compound, case, method, remark, defect transition level (-1/-2) above E_V of Si₀.₇₅Ge₀.₂₅ [eV]
a Ge dangling bond (backed by three Si) with added OH near the interface of SiO2 on relaxed Si0.75Ge0.25(001), 0.6 Å into the Si0.75Ge0.25 from interface 2, TASK, one site in one model; a metastable level in HSE06; a lower structure may be missing; the passivant doesn't stay bonded at the defect; the defect moves or rebonds away from this site; its rebonding leaves an atom further out short of a bond; its depth differs with its charge; the same calculation in HSE06 missed its lab check, 0.72